DFT results

Crystal  Symmetry  System  Theory  Remark  Surface formation energy [J m-2]
BiScSe  P4/nmm  (001) surface  r²SCAN+rVV10  -  0.5
trigonal Ca3Mg2Cu2As4  P-3m1, trigonal  (10-12)-oriented surface  r²SCAN  -  0.8
MnAg3  I4/mmm  (001) surface  r²SCAN  -  1.2
Zn6GaAlSb4Te5  P21  (30-1) surface  r²SCAN+rVV10  -  0.6
sillenite-type Bi12GeO20  -  (301)-oriented surface  r²SCAN  -  0.6
cubic Fe2MnGa  Fm-3m, cubic  (100)-oriented surface  r²SCAN  perhaps lowered by a distortion  1.5
Gd3Al5O12  Ia-3d  (110) surface  r²SCAN  -  2.1
monoclinic LaInSb2  P2_1/m, monoclinic  (10-3)-oriented surface  r²SCAN+rVV10  -  0.8